DFT results

Calculations on ZnMnMgN3 in Cc, no. 9 (spin-polarized, FM) with optB88-vdW yield a magnetic moment of 0.32 μ_B/atom.